Relaxed structures from a DFT study of Ca on Al's site next to Si on Al's site in Al2O3 (R-3c)

They can include metastable forms, forms that only their symmetry keeps from distorting, and reference structures, such as a clean host or a free molecule. Many lattices were held, and may come from another functional. Learned potentials proposed many of the starting structures, and made any amorphous part.

A supercell with the defect (30 Al, 1 Ca, 48 O and 1 Si atoms, charge -2), relaxed in r2SCAN:
80
Lattice="4.7596 8.2438 0 9.5191 0 0 4.7596 -2.7479 -8.6642" pbc="T T T"
Al 9.548 0.009 -8.454
Al 16.65 4.105 -8.503
Al 14.269 0.005 -8.424
Al 11.898 4.148 -8.434
O 7.944 -0.016 -7.729
O 12.659 5.562 -7.654
O 17.36 5.582 -7.65
O 5.585 -1.355 -7.636
O 10.439 -1.377 -7.575
O 10.268 1.505 -7.588
O 8.071 2.759 -7.598
O 12.811 2.764 -7.63
O 10.241 4.015 -7.584
O 15.007 4.016 -7.591
O 12.629 -0.103 -7.539
O 14.999 1.479 -7.541
Al 7.219 1.312 -6.817
Al 9.534 5.529 -6.801
Al 14.192 5.517 -6.778
Al 11.895 1.424 -6.74
Al 11.861 -1.422 -6.294
Al 9.519 2.764 -6.273
Al 14.291 2.802 -6.294
O 6.715 0.114 -5.533
O 13.212 1.637 -5.46
O 8.666 6.48 -5.477
O 8.828 -1.458 -5.386
O 11.206 0.105 -5.403
O 8.679 1.412 -5.403
O 6.418 2.61 -5.412
O 11.112 2.675 -5.406
O 8.794 4.159 -5.387
O 13.542 4.273 -5.421
O 11.02 5.485 -5.426
O 15.699 5.47 -5.423
Si 7.18 -1.369 -4.95
Ca 4.74 0 -4.795
Al 7.138 4.11 -4.591
Al 9.598 0.082 -4.513
Al 11.922 4.052 -4.529
Al 7.197 1.442 -4.069
Al 11.92 1.389 -4.067
Al 9.433 5.436 -4.053
Al 14.337 5.454 -4.06
O 5.699 4.074 -3.256
O 3.202 0.049 -3.152
O 8.182 0.178 -3.173
O 5.597 1.291 -3.167
O 10.304 1.299 -3.229
O 12.64 2.832 -3.225
O 7.904 2.902 -3.235
O 10.458 4.112 -3.243
O 12.73 5.238 -3.174
O 7.795 5.369 -3.241
O 15.006 6.984 -3.246
O 10.028 6.811 -3.036
Al 11.843 6.874 -2.59
Al 4.777 2.711 -2.386
Al 9.55 2.753 -2.382
Al 7.122 6.894 -2.373
Al 4.715 -0.013 -1.952
Al 9.522 0.021 -1.872
Al 7.142 4.127 -1.927
Al 11.932 4.097 -1.874
O 6.401 -0.135 -1.117
O 4.059 1.486 -1.082
O 8.774 1.523 -1.085
O 10.974 2.753 -1.068
O 4.094 4.017 -1.109
O 8.792 4.024 -1.081
O 6.39 5.604 -1.095
O 8.548 6.86 -1.066
O 13.356 6.862 -1.109
O 1.615 -0.109 -1.039
O 6.257 2.762 -1.048
O 11.182 5.563 -1.047
Al 7.136 1.342 -0.264
Al 4.759 5.505 -0.252
Al 9.505 5.513 -0.257
Al 2.384 1.389 -0.035

A supercell with the defect (30 Al, 1 Ca, 48 O and 1 Si atoms, charge -2), relaxed in HSE06:
80
Lattice="4.7596 8.2438 0 9.5191 0 0 4.7596 -2.7479 -8.6642" pbc="T T T"
Al 9.547 0.01 -8.453
Al 16.65 4.104 -8.501
Al 14.267 0.005 -8.425
Al 11.898 4.147 -8.434
O 7.943 -0.017 -7.732
O 12.659 5.561 -7.658
O 17.358 5.582 -7.651
O 5.584 -1.355 -7.64
O 10.437 -1.377 -7.574
O 10.268 1.506 -7.588
O 8.071 2.758 -7.598
O 12.811 2.764 -7.632
O 10.24 4.017 -7.583
O 15.006 4.014 -7.592
O 12.627 -0.104 -7.541
O 14.999 1.478 -7.542
Al 7.219 1.309 -6.817
Al 9.533 5.532 -6.804
Al 14.191 5.514 -6.781
Al 11.895 1.424 -6.742
Al 11.859 -1.422 -6.294
Al 9.519 2.764 -6.27
Al 14.291 2.801 -6.294
O 6.714 0.108 -5.529
O 13.212 1.634 -5.464
O 8.668 6.483 -5.481
O 8.824 -1.461 -5.382
O 11.205 0.105 -5.403
O 8.678 1.411 -5.403
O 6.418 2.608 -5.412
O 11.112 2.676 -5.406
O 8.795 4.161 -5.387
O 13.543 4.272 -5.422
O 11.025 5.493 -5.419
O 15.698 5.469 -5.423
Si 7.184 -1.369 -4.939
Ca 4.74 0.001 -4.786
Al 7.138 4.11 -4.594
Al 9.598 0.083 -4.512
Al 11.923 4.052 -4.529
Al 7.198 1.442 -4.067
Al 11.918 1.39 -4.067
Al 9.433 5.435 -4.052
Al 14.338 5.453 -4.059
O 5.7 4.073 -3.257
O 3.202 0.05 -3.152
O 8.185 0.179 -3.172
O 5.599 1.291 -3.167
O 10.304 1.299 -3.229
O 12.641 2.832 -3.226
O 7.905 2.903 -3.236
O 10.458 4.112 -3.244
O 12.73 5.236 -3.175
O 7.794 5.37 -3.242
O 15.006 6.984 -3.247
O 10.027 6.812 -3.036
Al 11.841 6.874 -2.586
Al 4.778 2.711 -2.387
Al 9.551 2.753 -2.383
Al 7.121 6.895 -2.375
Al 4.714 -0.013 -1.948
Al 9.521 0.021 -1.87
Al 7.142 4.128 -1.926
Al 11.933 4.096 -1.873
O 6.401 -0.136 -1.116
O 4.06 1.487 -1.084
O 8.773 1.523 -1.086
O 10.973 2.753 -1.071
O 4.094 4.017 -1.109
O 8.792 4.024 -1.081
O 6.39 5.604 -1.095
O 8.548 6.858 -1.067
O 13.355 6.862 -1.109
O 1.615 -0.11 -1.041
O 6.257 2.762 -1.049
O 11.183 5.563 -1.048
Al 7.135 1.342 -0.265
Al 4.759 5.505 -0.253
Al 9.505 5.512 -0.259
Al 2.383 1.388 -0.036

A supercell with the defect (30 Al, 1 Ca, 48 O and 1 Si atoms, charge -2), relaxed in PBEsol:
80
Lattice="4.7596 8.2438 0 9.5191 0 0 4.7596 -2.7479 -8.6642" pbc="T T T"
Al 9.547 0.009 -8.451
Al 16.65 4.108 -8.494
Al 14.269 0.005 -8.422
Al 11.897 4.146 -8.43
O 7.941 -0.019 -7.724
O 5.589 -1.353 -7.628
O 10.442 -1.376 -7.578
O 10.266 1.506 -7.588
O 8.071 2.761 -7.599
O 12.813 2.762 -7.628
O 10.239 4.011 -7.587
O 15.007 4.018 -7.591
O 12.653 5.564 -7.646
O 17.363 5.584 -7.645
O 12.627 -0.104 -7.541
O 14.998 1.485 -7.547
Al 7.216 1.316 -6.819
Al 9.537 5.527 -6.798
Al 14.193 5.52 -6.781
Al 11.895 1.422 -6.741
Al 11.863 -1.42 -6.292
Al 9.519 2.761 -6.274
Al 14.292 2.803 -6.293
O 6.705 0.118 -5.533
O 13.216 1.633 -5.455
O 8.668 6.485 -5.469
O 8.836 -1.455 -5.397
O 11.208 0.106 -5.405
O 8.674 1.411 -5.402
O 6.42 2.608 -5.418
O 11.112 2.667 -5.404
O 8.797 4.162 -5.391
O 13.543 4.274 -5.419
O 11.013 5.469 -5.437
O 15.698 5.469 -5.426
Si 7.175 -1.374 -4.942
Ca 4.74 -0.001 -4.787
Al 7.14 4.11 -4.597
Al 9.594 0.077 -4.52
Al 11.922 4.051 -4.531
Al 7.192 1.436 -4.072
Al 11.918 1.388 -4.068
Al 9.439 5.437 -4.054
Al 14.336 5.457 -4.061
O 5.7 4.072 -3.26
O 3.208 0.05 -3.153
O 8.174 0.168 -3.173
O 5.595 1.286 -3.166
O 10.3 1.293 -3.227
O 12.638 2.834 -3.222
O 7.903 2.901 -3.239
O 10.462 4.112 -3.241
O 12.731 5.241 -3.171
O 7.796 5.369 -3.243
O 15.006 6.986 -3.247
O 10.033 6.814 -3.034
Al 11.847 6.871 -2.569
Al 4.777 2.712 -2.388
Al 9.547 2.751 -2.385
Al 7.126 6.893 -2.376
Al 4.716 -0.009 -1.948
Al 9.525 0.021 -1.872
Al 7.141 4.127 -1.927
Al 11.931 4.092 -1.871
O 6.401 -0.136 -1.113
O 4.055 1.487 -1.079
O 8.773 1.522 -1.087
O 10.972 2.748 -1.067
O 4.095 4.016 -1.109
O 8.793 4.022 -1.083
O 6.392 5.606 -1.096
O 8.55 6.861 -1.065
O 13.352 6.863 -1.112
O 1.619 -0.107 -1.038
O 6.256 2.763 -1.05
O 11.186 5.566 -1.05
Al 7.136 1.345 -0.264
Al 4.759 5.506 -0.256
Al 9.508 5.512 -0.259
Al 2.383 1.388 -0.036

A supercell with the defect (30 Al, 1 Ca, 48 O and 1 Si atoms, charge -2), relaxed in RPBE:
80
Lattice="4.7596 8.2438 0 9.5191 0 0 4.7596 -2.7479 -8.6642" pbc="T T T"
Al 9.547 0.009 -8.45
Al 16.65 4.107 -8.498
Al 14.269 0.005 -8.419
Al 11.897 4.149 -8.43
O 7.945 -0.02 -7.719
O 10.439 -1.376 -7.578
O 5.589 -1.349 -7.619
O 10.269 1.502 -7.587
O 8.066 2.761 -7.598
O 12.809 2.764 -7.629
O 10.241 4.016 -7.587
O 15.009 4.022 -7.591
O 12.65 5.563 -7.641
O 17.364 5.579 -7.647
O 12.632 -0.1 -7.536
O 14.999 1.48 -7.542
Al 7.217 1.315 -6.819
Al 9.535 5.527 -6.799
Al 14.193 5.519 -6.782
Al 11.896 1.423 -6.74
Al 11.86 -1.421 -6.293
Al 9.519 2.761 -6.275
Al 14.293 2.806 -6.293
O 6.707 0.111 -5.535
O 13.218 1.641 -5.453
O 8.662 6.482 -5.468
O 8.837 -1.449 -5.405
O 11.207 0.102 -5.404
O 8.677 1.41 -5.403
O 6.417 2.61 -5.417
O 11.109 2.673 -5.404
O 8.794 4.158 -5.392
O 13.54 4.274 -5.42
O 11.018 5.472 -5.439
O 15.701 5.467 -5.427
Si 7.181 -1.377 -4.942
Ca 4.738 -0.001 -4.804
Al 7.14 4.109 -4.597
Al 9.594 0.078 -4.519
Al 11.922 4.053 -4.53
Al 7.191 1.436 -4.072
Al 11.918 1.388 -4.067
Al 9.439 5.436 -4.055
Al 14.337 5.457 -4.062
O 5.696 4.071 -3.26
O 3.205 0.048 -3.156
O 8.171 0.17 -3.169
O 5.595 1.288 -3.17
O 10.301 1.297 -3.226
O 12.64 2.831 -3.22
O 7.905 2.898 -3.238
O 10.458 4.113 -3.241
O 12.736 5.242 -3.167
O 7.797 5.372 -3.242
O 15.007 6.982 -3.248
O 10.036 6.812 -3.04
Al 11.849 6.872 -2.581
Al 4.777 2.71 -2.388
Al 9.548 2.752 -2.383
Al 7.126 6.894 -2.377
Al 4.717 -0.009 -1.953
Al 9.525 0.021 -1.87
Al 7.142 4.127 -1.927
Al 11.931 4.092 -1.869
O 6.4 -0.133 -1.115
O 4.053 1.482 -1.079
O 8.773 1.519 -1.083
O 10.977 2.747 -1.065
O 4.094 4.019 -1.107
O 8.791 4.026 -1.081
O 6.39 5.603 -1.097
O 8.555 6.863 -1.065
O 13.356 6.862 -1.113
O 1.618 -0.101 -1.037
O 6.261 2.763 -1.049
O 11.183 5.561 -1.048
Al 7.135 1.343 -0.264
Al 4.759 5.507 -0.255
Al 9.507 5.513 -0.259
Al 2.384 1.388 -0.033
